Relaxed structures from a DFT study of Ag on Al's site in Al7BN8 (Cm)

They can include metastable forms and reference structures, such as a clean host or a free molecule. Learned potentials proposed many of the starting structures, and made any amorphous part.

A periodic cell (AgAl41B6N48, charge +4), relaxed in DD-RSH-CAM with forces of up to 0.16 eV/Å left:
96
Lattice="9.7657 0 0.0055 4.8829 -9.1373 0.0027 -0.0177 0 -10.5579" pbc="T T T"
Al 10.312 -6.122 -10.475
N 8.003 -3.114 -10.525
Al 9.888 -3.071 -10.532
Al 5.151 -0.029 -10.546
Ag 7.041 -7.491 -10.44
N 4.979 -7.657 -9.665
N 10.616 -7.677 -9.659
Al 12.548 -7.656 -9.71
N 5.487 -4.58 -9.635
N 10.399 -4.563 -9.566
Al 2.512 -4.53 -9.595
N 5.488 -1.588 -9.611
Al 7.361 -1.569 -9.647
Al 2.447 -1.503 -9.618
N 10.354 -1.51 -9.636
Al 7.294 -4.325 -9.407
N 8.289 -6.196 -9.339
N 8.337 -6.784 -8.329
Al 10.567 -7.557 -7.866
Al 9.805 -1.555 -7.869
Al 4.893 -7.63 -7.834
N 3.054 -4.695 -7.771
Al 4.929 -4.569 -7.837
Al 9.844 -4.493 -7.799
N 7.91 -1.626 -7.796
Al 4.944 -1.492 -7.843
N 12.689 -7.5 -7.728
N 7.904 -4.241 -7.666
N 2.986 -1.387 -7.745
N 10.413 -9.121 -6.988
N 5.545 -6.119 -7.021
N 10.631 -5.983 -6.956
N 5.68 -3.027 -7.005
N 10.428 -3.008 -6.956
N 0.838 -0.044 -6.995
B 12.236 -6.002 -6.908
Al 7.313 -5.805 -6.894
Al 2.486 -3.092 -6.945
B 7.335 -2.97 -6.94
Al 7.385 -0.076 -6.914
B 2.286 -0.433 -6.78
N 12.738 -6.083 -5.384
N 7.842 -3.009 -5.37
N 2.934 -0.079 -5.448
Al 4.856 -6.101 -5.275
N 7.997 -6.103 -5.276
Al 4.989 -3.049 -5.255
Al 4.863 -0.019 -5.291
Al 9.875 -6.094 -5.243
N 3.119 -3.076 -5.246
Al 9.741 -3.039 -5.249
Al 0.083 -0.03 -5.22
N 7.998 -0.019 -5.216
Al 7.324 -7.625 -4.481
Al 12.223 -7.658 -4.373
N 5.474 -7.605 -4.381
N 10.329 -7.65 -4.368
N 5.492 -4.606 -4.375
Al 7.359 -4.568 -4.403
Al 2.456 -4.542 -4.362
N 5.46 -1.505 -4.362
N 10.337 -4.554 -4.339
Al 2.468 -1.637 -4.337
N 10.372 -1.559 -4.334
Al 7.336 -1.496 -4.331
Al 4.907 -7.689 -2.617
Al 9.828 -7.628 -2.589
N 7.859 -7.468 -2.581
Al 9.816 -4.613 -2.571
Al 4.912 -4.531 -2.617
Al 4.951 -1.561 -2.586
Al 9.807 -1.561 -2.577
N 12.783 -7.759 -2.536
N 7.862 -4.789 -2.547
N 3.012 -4.446 -2.53
N 3.032 -1.714 -2.533
N 7.897 -1.455 -2.516
B 7.182 -6.113 -2.241
N 5.724 -6.121 -1.788
Al 12.245 -6.103 -1.785
Al 2.469 -0.091 -1.817
N 5.7 -0.025 -1.775
N 10.38 -6.121 -1.707
B 2.435 -3.082 -1.729
N 5.525 -3.073 -1.711
Al 7.346 -3.09 -1.688
N 10.568 -3.085 -1.723
B 7.314 -0.074 -1.744
N 0.651 -0.033 -1.737
N 7.833 -0.113 -0.208
N 2.979 -3.034 -0.109
N 3.279 -0.205 -0.128
Al 9.692 -0.095 -0.051
Al 4.869 -6.04 -0.014
N 12.768 -6.014 -0.024
Al 4.868 -3.039 -0.006

A periodic cell (AgAl41B6N48, charge +3, net moment 1 μB), relaxed in DD-RSH-CAM with forces of up to 0.10 eV/Å left:
96
Lattice="9.7657 0 0.0055 4.8829 -9.1373 0.0027 -0.0177 0 -10.5579" pbc="T T T"
Al 10.025 -6.147 -10.461
N 8.004 -3.117 -10.541
Al 9.884 -3.085 -10.545
N 5.082 -7.692 -9.652
N 10.592 -7.675 -9.685
Al 12.467 -7.637 -9.698
Al 2.446 -1.573 -9.664
Al 7.364 -1.582 -9.656
Al 2.522 -4.606 -9.636
N 5.513 -4.593 -9.65
N 10.419 -4.573 -9.593
N 5.485 -1.596 -9.629
N 10.352 -1.528 -9.649
N 8.346 -6.093 -9.457
Al 7.336 -4.397 -9.44
Ag 7.154 -7.983 -9.315
N 8.46 -6.658 -8.316
Al 10.218 -7.511 -7.923
Al 4.948 -4.566 -7.86
Al 4.946 -1.485 -7.859
Al 9.788 -1.55 -7.879
Al 4.863 -7.603 -7.818
N 3.066 -4.694 -7.795
Al 9.851 -4.487 -7.822
N 7.893 -1.579 -7.802
N 2.98 -1.386 -7.766
N 12.74 -7.466 -7.743
N 7.904 -4.189 -7.68
N 10.366 -9.079 -7.019
Al 12.227 -9.131 -6.956
N 5.57 -6.105 -7.027
N 10.649 -5.991 -6.973
B 12.239 -6.035 -6.95
Al 7.364 -5.803 -6.959
Al 2.486 -3.107 -6.958
N 5.673 -3.008 -7.01
B 7.329 -2.95 -6.958
N 10.428 -3 -6.966
N 0.84 -0.048 -6.999
B 2.282 -0.443 -6.779
N 2.931 -0.076 -5.457
N 12.746 -6.082 -5.396
N 7.84 -2.996 -5.374
Al 4.866 -6.091 -5.29
N 8.004 -6.097 -5.303
Al 9.885 -6.083 -5.257
N 3.112 -3.066 -5.25
Al 4.986 -3.041 -5.261
Al 9.738 -3.033 -5.26
Al 4.86 -0.01 -5.301
Al 0.065 -0.021 -5.229
N 7.975 -0.001 -5.246
Al 7.326 -7.611 -4.49
N 5.471 -7.601 -4.392
N 10.33 -7.641 -4.376
Al 12.225 -7.643 -4.377
N 5.491 -4.597 -4.382
Al 7.36 -4.57 -4.421
Al 2.464 -4.547 -4.367
N 5.455 -1.494 -4.37
N 10.344 -4.546 -4.348
Al 2.463 -1.623 -4.328
Al 7.334 -1.482 -4.347
N 10.365 -1.55 -4.345
Al 4.908 -7.672 -2.617
Al 9.828 -7.615 -2.595
N 7.864 -7.462 -2.601
N 7.87 -4.787 -2.562
Al 9.824 -4.613 -2.578
Al 4.915 -4.545 -2.616
Al 4.937 -1.555 -2.591
Al 9.813 -1.545 -2.581
N 12.778 -7.754 -2.541
N 3.009 -4.453 -2.533
N 3.019 -1.678 -2.522
N 7.899 -1.443 -2.526
B 7.193 -6.124 -2.243
N 5.746 -6.119 -1.812
B 7.321 -0.06 -1.751
Al 2.457 -0.013 -1.771
N 5.698 -0.021 -1.789
N 10.372 -6.114 -1.685
Al 12.24 -6.107 -1.733
B 2.438 -3.08 -1.733
N 5.525 -3.071 -1.728
Al 7.349 -3.088 -1.703
N 10.568 -3.076 -1.736
N 0.643 -0.018 -1.742
N 7.833 -0.098 -0.203
N 2.987 -3.077 -0.133
N 3.264 -0.203 -0.12
Al 9.7 -0.086 -0.057
Al 4.998 -6.105 -0.025
N 12.895 -6.06 -0.028
Al 4.883 -3.071 -0.014
Al 5.166 -0.038 -0.008

A periodic cell (AgAl41B6N48, charge +1, net moment 3 μB), relaxed in DD-RSH-CAM:
96
Lattice="9.7657 0 0.0055 4.8829 -9.1373 0.0027 -0.0177 0 -10.5579" pbc="T T T"
N 12.865 -6.08 -10.539
N 8.017 -3.025 -10.534
Al 9.893 -3.045 -10.531
Al 5.091 -0.021 -10.549
N 5.289 -7.63 -9.632
Ag 7.425 -7.587 -9.589
N 10.337 -7.587 -9.622
Al 12.271 -7.577 -9.636
Al 2.486 -4.599 -9.636
N 10.374 -4.59 -9.627
N 5.483 -4.543 -9.635
Al 7.348 -4.475 -9.627
N 5.506 -1.559 -9.619
Al 7.377 -1.554 -9.629
Al 2.467 -1.52 -9.615
N 10.365 -1.492 -9.628
Al 4.95 -4.587 -7.852
Al 9.838 -4.562 -7.851
Al 4.922 -7.611 -7.814
Al 9.921 -7.638 -7.809
N 12.774 -7.494 -7.776
N 3.035 -4.707 -7.793
N 7.922 -4.463 -7.807
N 7.922 -1.661 -7.787
Al 4.957 -1.521 -7.846
Al 9.84 -1.541 -7.844
N 3.034 -1.402 -7.779
N 7.999 -7.81 -7.461
N 5.54 -6.098 -6.989
N 10.597 -6.084 -6.998
B 12.22 -6.084 -6.975
Al 2.497 -3.061 -6.97
N 5.712 -3.053 -7.011
N 10.426 -3.053 -6.992
B 7.329 -3.022 -6.98
N 0.827 -0.008 -6.998
N 5.561 -0.027 -6.973
Al 7.391 -0.02 -6.959
Al 7.363 -6.05 -6.932
B 2.452 -0.051 -6.917
N 12.747 -6.093 -5.393
N 7.863 -3.039 -5.412
N 2.982 -0.028 -5.352
Al 4.877 -6.092 -5.267
N 3.139 -3.053 -5.254
Al 5.014 -3.045 -5.254
Al 9.764 -3.049 -5.278
Al 4.886 -0.013 -5.261
N 8.022 -6.079 -5.232
Al 9.901 -6.088 -5.243
Al 0.132 -0.006 -5.24
N 8.025 -0.002 -5.243
N 5.5 -7.59 -4.354
Al 7.377 -7.578 -4.364
N 10.38 -7.642 -4.358
Al 12.261 -7.65 -4.362
N 5.495 -4.591 -4.359
Al 7.371 -4.579 -4.378
Al 2.498 -4.537 -4.366
N 10.385 -4.54 -4.357
Al 2.489 -1.586 -4.35
Al 7.38 -1.488 -4.36
N 10.377 -1.557 -4.348
N 5.503 -1.506 -4.348
Al 4.959 -7.622 -2.58
Al 9.848 -7.599 -2.583
N 7.929 -4.659 -2.553
Al 9.855 -4.57 -2.585
Al 4.959 -4.54 -2.584
Al 4.961 -1.536 -2.576
Al 9.845 -1.513 -2.574
N 12.812 -7.742 -2.516
N 7.922 -7.47 -2.524
N 3.045 -4.432 -2.519
N 3.041 -1.663 -2.519
N 7.929 -1.387 -2.516
N 10.612 -9.132 -1.751
B 7.337 -6.045 -1.797
N 5.545 -9.133 -1.712
Al 7.372 -9.133 -1.748
B 12.228 -9.135 -1.739
N 5.712 -6.079 -1.747
N 10.446 -6.089 -1.734
Al 12.278 -6.087 -1.716
B 2.458 -3.045 -1.717
N 5.55 -3.04 -1.705
Al 7.387 -3.027 -1.699
N 10.599 -3.043 -1.726
N 7.941 -5.847 -0.333
N 2.984 -3.053 -0.115
N 3.239 -0.183 -0.086
N 7.839 -0.002 -0.121
Al 4.99 -6.061 -0.001
Al 9.834 -6.072 -0.018
Al 4.881 -3.038 0.004
Al 9.736 -0.024 -0.012

A periodic cell (AgAl41B6N48, charge -3, net moment 1 μB), relaxed in DD-RSH-CAM with forces of up to 0.14 eV/Å left:
96
Lattice="9.7657 0 0.0055 4.8829 -9.1373 0.0027 -0.0177 0 -10.5579" pbc="T T T"
Al 4.96 -6.096 -10.554
N 7.998 -3.016 -10.533
Al 9.871 -3.042 -10.534
Al 5.014 -0.008 -10.541
Al 12.361 -7.58 -9.683
Al 2.465 -4.593 -9.69
Al 7.375 -4.549 -9.69
Al 2.498 -1.45 -9.651
N 5.082 -7.648 -9.634
N 10.43 -7.597 -9.645
N 5.484 -4.551 -9.65
N 10.355 -4.592 -9.643
N 5.501 -1.569 -9.621
Al 7.362 -1.555 -9.643
N 10.372 -1.497 -9.636
Ag 7.37 -7.448 -9.528
Al 9.835 -7.658 -7.861
N 3.032 -4.695 -7.85
Al 4.953 -4.601 -7.874
Al 9.825 -4.567 -7.872
Al 4.949 -1.527 -7.859
Al 9.855 -1.524 -7.858
Al 4.914 -7.604 -7.847
N 12.751 -7.483 -7.772
N 7.908 -4.436 -7.8
N 7.932 -1.645 -7.798
N 3.042 -1.415 -7.78
N 8.009 -7.814 -7.46
Al 12.265 -9.134 -6.963
N 5.532 -6.098 -6.979
Al 7.381 -6.131 -6.97
N 10.559 -6.094 -7.032
B 12.2 -6.126 -7.026
Al 2.503 -3.068 -6.996
N 5.704 -3.06 -7.019
B 7.345 -3.057 -7.01
N 10.424 -3.054 -7.004
N 0.821 0.001 -6.995
N 5.559 -0.037 -6.985
B 7.376 -9.11 -6.918
N 12.719 -6.096 -5.514
N 7.864 -3.035 -5.43
Al 4.842 -6.095 -5.255
Al 9.884 -6.098 -5.268
N 3.12 -3.083 -5.26
Al 9.765 -3.06 -5.287
Al 4.995 -3.047 -5.268
N 2.975 -0.055 -5.315
Al 0.127 -0.007 -5.252
Al 4.872 -0.008 -5.277
N 12.897 -9.121 -5.234
N 8.005 -6.066 -5.231
N 5.503 -7.602 -4.365
Al 7.385 -7.583 -4.355
N 10.385 -7.644 -4.374
N 5.488 -4.577 -4.372
Al 7.362 -4.575 -4.392
N 10.391 -4.55 -4.372
N 10.362 -1.567 -4.357
N 5.494 -1.511 -4.357
Al 7.375 -1.486 -4.366
Al 12.287 -7.589 -4.326
Al 2.521 -4.607 -4.339
Al 2.482 -1.599 -4.345
Al 4.926 -7.595 -2.586
Al 9.852 -7.611 -2.588
Al 4.909 -4.577 -2.592
N 7.925 -4.633 -2.602
Al 9.842 -4.575 -2.592
Al 4.931 -1.541 -2.57
Al 9.833 -1.505 -2.573
N 12.783 -7.87 -2.467
N 7.939 -7.47 -2.539
N 3.006 -4.305 -2.479
N 3.018 -1.641 -2.538
N 7.921 -1.436 -2.538
N 10.456 -6.093 -1.763
Al 12.301 -6.084 -1.82
N 5.708 -0.022 -1.754
N 5.543 -9.123 -1.731
Al 7.392 -9.108 -1.687
N 5.724 -6.076 -1.74
B 7.376 -6.017 -1.738
N 5.535 -3.057 -1.719
Al 7.38 -3.054 -1.707
B 2.458 -3.011 -1.714
N 10.57 -3.031 -1.728
B 7.332 -0.036 -1.717
N 7.968 -5.839 -0.346
N 7.837 -0.056 -0.153
N 12.859 -6.044 -0.059
N 2.972 -3.039 -0.109
N 3.234 -0.143 -0.075
Al 9.782 -6.106 -0.034
Al 4.867 -3.043 -0.001
Al 9.738 -0.014 -0.017

A periodic cell (AgAl41B6N48, charge -1, net moment 1 μB), relaxed in DD-RSH-CAM with forces of up to 0.15 eV/Å left:
96
Lattice="9.7657 0 0.0055 4.8829 -9.1373 0.0027 -0.0177 0 -10.5579" pbc="T T T"
Al 4.978 -6.066 -10.551
Al 4.858 -3.031 -10.553
N 12.858 -6.077 -10.547
N 8.019 -3.013 -10.539
Al 9.894 -3.042 -10.532
Al 5.023 -0.019 -10.544
Al 2.474 -4.599 -9.651
Al 7.365 -4.517 -9.676
Al 2.514 -1.475 -9.654
N 5.255 -7.611 -9.617
N 10.366 -7.587 -9.625
Al 12.275 -7.578 -9.639
N 10.36 -4.599 -9.636
N 5.483 -4.535 -9.64
N 5.526 -1.56 -9.621
Al 7.387 -1.545 -9.641
N 10.388 -1.493 -9.634
Ag 7.454 -7.464 -9.532
Al 4.955 -4.592 -7.862
Al 9.83 -4.575 -7.861
Al 4.955 -1.53 -7.859
Al 9.858 -1.538 -7.856
Al 9.841 -7.664 -7.824
Al 4.932 -7.611 -7.822
N 12.771 -7.486 -7.762
N 3.034 -4.718 -7.806
N 7.914 -4.459 -7.806
N 7.937 -1.654 -7.798
N 3.045 -1.426 -7.787
N 7.963 -7.83 -7.501
N 5.535 -6.096 -6.982
Al 7.376 -6.119 -6.958
N 10.578 -6.104 -7.005
B 12.206 -6.119 -6.992
Al 2.503 -3.065 -6.996
N 5.711 -3.059 -7.013
B 7.337 -3.056 -7
N 10.426 -3.063 -6.998
N 0.819 -0.012 -6.991
N 5.559 -0.039 -6.975
Al 7.387 -0.019 -6.97
B 7.359 -9.135 -6.917
N 12.743 -6.106 -5.392
N 7.861 -3.044 -5.421
Al 4.874 -6.097 -5.269
Al 9.882 -6.103 -5.253
N 3.127 -3.067 -5.267
Al 9.759 -3.061 -5.285
Al 5.003 -3.049 -5.262
N 2.973 -0.054 -5.328
Al 4.869 -0.019 -5.267
N 8.007 -6.079 -5.229
Al 0.13 -0.013 -5.246
N 8.018 -0.009 -5.245
N 10.381 -7.651 -4.362
Al 12.261 -7.656 -4.359
N 5.5 -7.596 -4.359
Al 7.385 -7.594 -4.358
Al 2.497 -4.551 -4.372
N 5.488 -4.591 -4.364
Al 7.367 -4.581 -4.386
N 10.386 -4.553 -4.366
N 10.367 -1.57 -4.354
N 5.502 -1.514 -4.35
Al 7.38 -1.497 -4.36
Al 2.484 -1.595 -4.349
Al 4.974 -7.62 -2.577
Al 9.839 -7.609 -2.582
N 7.922 -4.642 -2.584
Al 9.838 -4.576 -2.591
Al 4.955 -4.546 -2.583
Al 4.948 -1.532 -2.569
Al 9.85 -1.512 -2.571
N 12.822 -7.738 -2.523
N 7.929 -7.478 -2.54
N 3.043 -4.447 -2.533
N 3.031 -1.687 -2.539
N 7.934 -1.389 -2.521
N 5.702 -6.073 -1.751
B 7.353 -6.024 -1.753
N 5.559 -9.134 -1.716
Al 7.409 -9.136 -1.699
N 10.621 -9.135 -1.747
N 10.44 -6.093 -1.741
Al 12.273 -6.091 -1.716
N 10.593 -3.05 -1.734
B 2.461 -3.044 -1.721
N 5.55 -3.039 -1.71
Al 7.393 -3.031 -1.705
B 7.345 0 -1.723
N 7.904 -5.88 -0.327
N 2.98 -3.075 -0.128
N 3.248 -0.162 -0.084
N 7.865 0 -0.138
Al 9.766 -6.088 -0.028
Al 0.007 -0.005 -0.006

A periodic cell (AgAl41B6N48, net moment 2 μB), relaxed in DD-RSH-CAM with forces of up to 0.10 eV/Å left:
96
Lattice="9.7657 0 0.0055 4.8829 -9.1373 0.0027 -0.0177 0 -10.5579" pbc="T T T"
Al 4.865 -3.038 -10.552
N 12.876 -6.079 -10.538
N 8.016 -3.018 -10.538
Al 9.89 -3.044 -10.53
Al 5.08 -0.009 -10.543
Al 7.368 -4.516 -9.672
N 5.284 -7.629 -9.629
N 10.342 -7.58 -9.623
Al 12.258 -7.568 -9.631
Al 2.484 -4.6 -9.639
N 10.372 -4.594 -9.637
N 5.487 -4.539 -9.64
N 5.505 -1.555 -9.623
Al 7.376 -1.557 -9.633
Al 2.473 -1.502 -9.601
N 10.367 -1.49 -9.624
Ag 7.476 -7.476 -9.534
Al 4.963 -4.596 -7.858
Al 9.834 -4.577 -7.86
Al 9.851 -7.659 -7.81
Al 4.939 -7.62 -7.812
N 12.783 -7.496 -7.774
N 3.039 -4.717 -7.796
N 7.922 -4.486 -7.82
N 7.922 -1.668 -7.791
Al 4.955 -1.528 -7.849
Al 9.843 -1.545 -7.839
N 3.041 -1.426 -7.775
N 7.963 -7.846 -7.52
N 5.542 -6.104 -6.986
Al 7.38 -6.115 -6.951
N 10.589 -6.102 -7.005
B 12.216 -6.105 -6.986
Al 2.499 -3.071 -6.973
N 5.713 -3.058 -7.014
N 10.426 -3.065 -6.995
B 7.331 -3.034 -6.986
N 0.82 -0.018 -6.988
N 5.56 -0.036 -6.975
Al 7.387 -0.02 -6.965
B 2.473 -0.012 -6.91
N 12.747 -6.102 -5.395
N 7.861 -3.044 -5.422
Al 4.878 -6.097 -5.272
Al 9.893 -6.097 -5.251
N 3.134 -3.061 -5.25
Al 9.762 -3.057 -5.282
Al 5.009 -3.049 -5.26
N 2.975 -0.049 -5.327
Al 4.874 -0.019 -5.265
N 8.018 -6.084 -5.233
Al 0.131 -0.013 -5.24
N 8.022 -0.007 -5.244
Al 12.26 -7.654 -4.364
N 5.498 -7.595 -4.355
Al 7.38 -7.587 -4.364
N 10.38 -7.649 -4.363
N 5.488 -4.592 -4.365
Al 7.367 -4.587 -4.391
Al 2.496 -4.548 -4.367
N 10.386 -4.548 -4.362
Al 7.378 -1.494 -4.364
Al 2.485 -1.589 -4.343
N 10.369 -1.567 -4.343
N 5.5 -1.512 -4.348
Al 4.961 -7.616 -2.58
Al 9.843 -7.597 -2.588
N 7.922 -4.643 -2.581
Al 9.842 -4.572 -2.59
Al 4.957 -4.542 -2.588
Al 4.958 -1.534 -2.575
Al 9.84 -1.512 -2.568
N 12.81 -7.743 -2.518
N 7.928 -7.475 -2.537
N 3.044 -4.436 -2.521
N 3.036 -1.664 -2.507
N 7.926 -1.384 -2.519
N 5.703 -6.072 -1.758
B 7.354 -6.02 -1.768
N 5.545 -9.129 -1.711
Al 7.376 -9.113 -1.737
N 10.609 -9.131 -1.749
B 12.224 -9.133 -1.736
N 10.445 -6.088 -1.739
Al 12.276 -6.087 -1.709
B 2.456 -3.039 -1.714
N 5.547 -3.039 -1.708
Al 7.388 -3.031 -1.704
N 10.595 -3.043 -1.727
N 7.905 -5.908 -0.329
N 12.723 -9.134 -0.118
N 2.983 -3.046 -0.115
N 3.231 -0.163 -0.075
Al 5.01 -6.062 -0.005
Al 9.775 -6.071 -0.033
Al 9.741 -0.022 -0.008

A periodic cell (AgAl41B6N48, charge +1, net moment 1 μB), relaxed in DD-RSH-CAM with forces of up to 0.15 eV/Å left:
96
Lattice="9.7657 0 0.0055 4.8829 -9.1373 0.0027 -0.0177 0 -10.5579" pbc="T T T"
Al 5.089 -0.026 -10.552
N 12.862 -6.084 -10.536
N 8.017 -3.022 -10.535
Al 9.892 -3.04 -10.532
N 5.326 -7.621 -9.632
Ag 7.458 -7.565 -9.592
N 10.301 -7.583 -9.62
Al 12.259 -7.574 -9.635
Al 2.486 -4.6 -9.635
N 10.374 -4.589 -9.633
N 5.48 -4.542 -9.635
Al 7.347 -4.481 -9.638
N 5.509 -1.56 -9.621
Al 7.381 -1.553 -9.627
Al 2.465 -1.517 -9.611
N 10.365 -1.488 -9.625
Al 4.952 -4.587 -7.854
Al 9.841 -4.564 -7.856
Al 4.933 -7.613 -7.821
Al 9.923 -7.642 -7.796
N 12.775 -7.497 -7.781
N 3.038 -4.708 -7.79
N 7.928 -4.485 -7.819
N 7.925 -1.668 -7.783
Al 4.961 -1.519 -7.849
Al 9.842 -1.542 -7.84
N 3.037 -1.404 -7.778
N 7.993 -7.829 -7.435
N 5.538 -6.098 -6.988
N 10.594 -6.086 -6.998
B 12.222 -6.082 -6.979
Al 2.495 -3.063 -6.971
N 5.712 -3.051 -7.009
N 10.425 -3.056 -6.99
B 7.324 -3.012 -6.976
N 0.828 -0.011 -6.994
N 5.567 -0.031 -6.969
Al 7.395 -0.024 -6.959
Al 7.361 -6.054 -6.928
B 2.457 -0.05 -6.904
N 12.747 -6.096 -5.399
N 7.86 -3.039 -5.419
Al 4.875 -6.092 -5.266
N 3.137 -3.054 -5.255
Al 5.011 -3.046 -5.252
Al 9.762 -3.048 -5.277
N 2.98 -0.037 -5.347
Al 4.886 -0.017 -5.259
N 8.022 -6.079 -5.23
Al 9.9 -6.086 -5.241
Al 0.133 -0.007 -5.237
N 8.026 -0.002 -5.244
Al 12.263 -7.65 -4.363
N 5.502 -7.589 -4.357
Al 7.379 -7.581 -4.361
N 10.382 -7.643 -4.363
N 5.498 -4.591 -4.361
Al 7.372 -4.579 -4.379
Al 2.503 -4.541 -4.366
N 10.391 -4.538 -4.358
Al 7.384 -1.487 -4.359
Al 2.489 -1.59 -4.345
N 10.379 -1.559 -4.346
N 5.506 -1.508 -4.347
Al 4.961 -7.62 -2.583
Al 9.847 -7.597 -2.59
N 7.926 -4.654 -2.559
Al 9.852 -4.568 -2.589
Al 4.956 -4.54 -2.586
Al 4.959 -1.537 -2.576
Al 9.843 -1.509 -2.572
N 12.811 -7.744 -2.516
N 7.926 -7.473 -2.526
N 3.042 -4.436 -2.519
N 3.038 -1.667 -2.516
N 7.928 -1.383 -2.514
N 10.611 -9.129 -1.752
N 5.706 -6.075 -1.75
B 7.339 -6.033 -1.798
N 5.542 -9.13 -1.709
Al 7.368 -9.13 -1.749
B 12.227 -9.131 -1.746
N 10.443 -6.087 -1.737
Al 12.276 -6.088 -1.715
B 2.456 -3.043 -1.716
N 5.548 -3.039 -1.706
Al 7.385 -3.024 -1.7
N 10.597 -3.041 -1.727
N 7.923 -5.858 -0.344
N 12.72 -9.132 -0.111
N 2.981 -3.052 -0.113
N 3.237 -0.186 -0.092
Al 4.993 -6.064 -0.001
Al 9.816 -6.062 -0.028
Al 4.88 -3.038 0.004
Al 9.744 -0.011 -0.004

A periodic cell (AgAl41B6N48, charge +4), relaxed in HSE06:
96
Lattice="9.7657 0 0.0055 4.8829 -9.1373 0.0027 -0.0177 0 -10.5579" pbc="T T T"
Al 10.268 -6.125 -10.47
N 8.002 -3.112 -10.526
Al 9.888 -3.07 -10.534
Al 5.11 -0.022 -10.544
Ag 7.075 -7.475 -10.434
N 5.041 -7.656 -9.673
N 10.604 -7.677 -9.658
Al 12.526 -7.66 -9.714
Al 7.354 -1.564 -9.651
N 5.486 -4.576 -9.637
N 10.394 -4.564 -9.566
Al 2.509 -4.54 -9.599
N 5.474 -1.583 -9.614
Al 2.448 -1.494 -9.624
N 10.353 -1.511 -9.636
Al 7.297 -4.329 -9.408
N 8.274 -6.203 -9.336
N 8.333 -6.782 -8.307
Al 10.549 -7.555 -7.865
Al 9.801 -1.552 -7.872
Al 4.904 -7.636 -7.834
N 3.053 -4.698 -7.774
Al 4.93 -4.569 -7.838
Al 9.841 -4.492 -7.797
N 7.905 -1.628 -7.8
Al 4.938 -1.492 -7.841
N 12.703 -7.503 -7.744
N 7.907 -4.238 -7.663
N 2.985 -1.386 -7.748
N 10.416 -9.121 -6.987
N 5.548 -6.121 -7.021
N 10.636 -5.982 -6.956
N 5.682 -3.028 -7.008
N 10.43 -3.004 -6.958
N 0.841 -0.041 -6.998
B 12.243 -5.998 -6.914
Al 7.318 -5.804 -6.889
Al 2.489 -3.091 -6.948
B 7.332 -2.967 -6.942
Al 7.391 -0.075 -6.92
B 2.289 -0.433 -6.782
N 12.738 -6.085 -5.391
N 7.84 -3.008 -5.372
N 2.935 -0.079 -5.448
Al 4.857 -6.102 -5.274
N 8.001 -6.105 -5.269
Al 4.993 -3.048 -5.257
Al 9.739 -3.038 -5.252
Al 4.862 -0.02 -5.29
Al 9.88 -6.094 -5.242
N 3.122 -3.078 -5.247
Al 0.086 -0.029 -5.221
N 7.999 -0.017 -5.218
Al 7.327 -7.628 -4.475
N 10.332 -7.652 -4.367
Al 12.226 -7.655 -4.371
N 5.475 -7.605 -4.378
N 5.493 -4.607 -4.375
Al 7.362 -4.567 -4.4
Al 2.458 -4.546 -4.361
N 5.461 -1.504 -4.36
N 10.339 -4.551 -4.339
Al 2.47 -1.635 -4.336
N 10.372 -1.56 -4.337
Al 7.337 -1.495 -4.33
Al 4.906 -7.691 -2.614
Al 9.826 -7.632 -2.589
N 7.863 -7.471 -2.579
Al 9.818 -4.612 -2.57
Al 4.909 -4.534 -2.618
Al 4.948 -1.563 -2.585
Al 9.804 -1.564 -2.579
N 12.779 -7.763 -2.533
N 7.867 -4.789 -2.544
N 3.009 -4.448 -2.526
N 3.032 -1.725 -2.534
N 7.892 -1.45 -2.512
B 7.189 -6.114 -2.241
N 5.73 -6.121 -1.788
Al 12.245 -6.107 -1.782
Al 2.475 -0.103 -1.808
N 5.696 -0.026 -1.768
N 10.378 -6.123 -1.702
B 2.434 -3.083 -1.729
N 5.524 -3.077 -1.712
Al 7.348 -3.09 -1.69
N 10.569 -3.086 -1.727
B 7.312 -0.075 -1.738
N 0.653 -0.039 -1.745
N 7.841 -0.107 -0.208
N 2.974 -3.039 -0.113
N 3.24 -0.168 -0.109
Al 9.702 -0.098 -0.058
Al 4.883 -6.036 -0.024
N 12.787 -6.024 -0.022
Al 4.862 -3.039 -0.007
